DFT results

We ran r²SCAN+rVV10//rev-vdW-DF2 on the reaction Mo(PhEt)2* → Mo(PhEt)* + PhEt* on Mo(321) precovered with 0.6 PhEt per nm² (1.67 nm² cell, PhEt: ethylbenzene) (remark: the same calculation in rev-vdW-DF2 missed its lab check on clean surfaces' barriers; an adsorbate's ring lies on the surface, and has nearly left its metal) and found that its intrinsic activation energy of the surface step, from the adsorbed reactant is 0.47 eV. We ran RPBE//rev-vdW-DF2 on the elementary step PtF6* → PtF5* + F* on the H-precovered (2.5 per nm²) Si-terminated PtSi(011) surface, axes b < a < c (slab area 1.58 × 10⁻¹⁴ cm² per cell) (remark: it may split as it lands; further bonds break past the saddle) and found that its intrinsic activation energy of the surface step, from the adsorbed reactant is 0.04 eV. When Al(CH3CH(CH2)CH3)Cl(ad) dissociation to AlCl(ad) + CH3CH(CH2)CH3(ad) over NiAl(100) with Al termination is calculated with r²SCAN+rVV10//rev-vdW-DF2 (remark: the same calculation in rev-vdW-DF2 missed its lab check; the saddle has no imaginary mode on a rigid slab; the barrier may be too low, as DFT didn't follow the whole path), the intrinsic activation energy of the surface step, from the adsorbed reactant is 0.28 eV. We ran rev-vdW-DF2 on the reaction Ir(CH2CHCH2)(CO)3* → Ir(CH2CCH2)(CO)3* + H* on Ir(211) precovered with 2.2 CH2CHCH2 per nm² (1.82 nm² cell) (remark: this method missed its lab check on clean surfaces' barriers; it may split as it lands) and found that its intrinsic activation energy of the surface step, from the adsorbed reactant is 0.30 eV.